crystal; space group; case; theory; electron affinity [eV]; lab value
(010) CaAgF3 surface; Pnma, orthorhombic; terminated by AgF over F, from the bulk band edges; DFT-HSE06; 3.3; -
(11-20) Li8SiO6 surface; P63cm, hexagonal; terminated by O over 3 Li (out of Li3O) and Li2O2, from the bulk band edges; DFT-HSE06; -0.4; -
(111) SrIrO4 surface; C2/c, monoclinic; terminated by O over O and O, from the bulk band edges; DFT-HSE06; 4.9; -
Sr8Bi4OF2; I4/mmm; (103) surface, ending in SrO over Sr, from the bulk band edges; r2SCAN+rVV10; 1.1; -
(121) In2Cr3F8 surface; P-1, triclinic; terminated by 4 F over InCr, from the bulk band edges; r2SCAN+U+rVV10; 3.0; -
(010) δ-WO3 surface; -; terminated by 2 O over W2O3, from the bulk band edges; DFT-r2SCAN; 6.0; WO3 (P21/c): electron affinity = 6.4 eV
(10-11) BaNbO3 surface; P63/mmc, hexagonal; terminated by BaO3 over BaO, from the bulk band edges; DFT-r2SCAN; 2.3; -
(11-1) ordered CuGaTe0.5S1.5 surface; C2, monoclinic; terminated by Cu over 2 S, from the bulk band edges; DFT-r2SCAN; 4.2; -
(001) β-MgMoO4 surface; C2/m, monoclinic; terminated by O (out of MgO) over Mo, from the bulk band edges; DFT-r2SCAN; 4.4; -
Au2Sb3Xe2F19; P-1; (11-1) surface, ending in F over F and F, from the bulk band edges; DFT-HSE06; 7.3; -
(001) chalcopyrite MgSiP2 surface; -; terminated by half a layer of P over MgSi, from the bulk band edges; DFT-r2SCAN; 4.2; -
(100) beta-PtI2 surface; -; terminated by I over Pt, I and I, from the bulk band edges; DFT-HSE06; 4.1; -
(110) ordered In0.875Ga0.125P surface; F-43m, cubic; terminated by P over In4P2, from the bulk band edges; r2SCAN+rVV10; 4.3; -
(10-14) LiNbF6 surface; R-3, rhombohedral; terminated by half a layer of F over half a layer of F and LiNbF2, from the bulk band edges; DFT-HSE06; 4.4; -
(1-11) C24H28B2CaN16O2 surface; P-1, triclinic; terminated by H (out of CH2) over CN (out of C2H2N), H, C2H2N, CH2 (out of C2H2N), H, C2N, H, CH (out of CH2) and HO, from the bulk band edges; DFT-HSE06; 1.6; -
AlF3; Pm-3m; (100) surface, ending in half a plane of F over AlF2, from the bulk band edges; DFT-r2SCAN; 3.4; -
(1-11) Zr3(AsO4)4(O2)2 surface; P-1, triclinic; terminated by O (out of 3 O) over 2 O (out of 3 O) and O, from the bulk band edges; DFT-HSE06; 5.1; -
(0001) dolomite-type MgSn(BO3)2 surface; -; terminated by half a layer of Mg over BO3, from the bulk band edges; DFT-r2SCAN; 1.3; -
(001) Ca2CoIrO6 surface; P21/c, monoclinic; terminated by half a layer of Ca2O2 over 2 O, CoIr, 2 O, Ca2O2 and 2 O, from the bulk band edges; r2SCAN+U; 3.2; -
(111) Sr3PdIrO6 surface; C2/c, monoclinic; terminated by Sr over Sr and 2 O, from the bulk band edges; DFT-r2SCAN; 2.0; -
YAsTe; Pnma; (102) surface, ending in half a plane of As over Te, from the bulk band edges; DFT-HSE06; 5.0; -
(1-10) ordered Ba0.5Ca0.5O2 surface; P-1, triclinic; terminated by O over BaCaO2, from the bulk band edges; DFT-HSE06; 0.1; -
(201) Ag3VSe2S2 surface; Cmm2, orthorhombic; terminated by 2 S over V, from the bulk band edges; DFT-HSE06; 4.5; -
(011) AgMnPO4 surface; P-1, triclinic; terminated by 4 O over Mn, from the bulk band edges; r2SCAN+U; 4.2; -